La2ZnTi2O8 (space group P-4m2); DFT (r2SCAN); average volume per atom 13 A^3/atom
La3Cu2Zn7 (space group R-3m); DFT (r2SCAN); average volume per atom 19 A^3/atom
Ca2Sc2Ge2O (space group I4/mmm); DFT (r2SCAN); average volume per atom 21 A^3/atom
Ti4Zn2In3 (space group C2/m); DFT (r2SCAN); average volume per atom 18 A^3/atom
MgPd12Pt3 (space group P4/mmm); DFT (r2SCAN); average volume per atom 15 A^3/atom
BaPd4Zn8 (space group I4/mmm); DFT (r2SCAN); average volume per atom 17 A^3/atom
C36H29N3O8 (space group P1); r2SCAN+rVV10; average volume per atom 9 A^3/atom
Sr2MnNpO6 (space group P21/c); r2SCAN+U; average volume per atom 14 A^3/atom
TiFeGe2 (space group Pbam); DFT (r2SCAN); average volume per atom 14 A^3/atom
BaSc2Se4 (space group Pnma); r2SCAN+rVV10; average volume per atom 26 A^3/atom
Sr8Ru3N8 (space group C2/m); DFT (r2SCAN); average volume per atom 19 A^3/atom
Y5TaN6 (space group C2/m); DFT (r2SCAN); average volume per atom 14 A^3/atom
Ca3Au4In2Ga2 (space group P-3m1); DFT (r2SCAN); average volume per atom 23 A^3/atom
SrLa4Pt4 (space group I4/m); DFT (r2SCAN); average volume per atom 31 A^3/atom
RuRhPd2 (space group R3m); DFT (r2SCAN); average volume per atom 14 A^3/atom
Cr5Te6 (space group P-31c); DFT (r2SCAN); average volume per atom 25 A^3/atom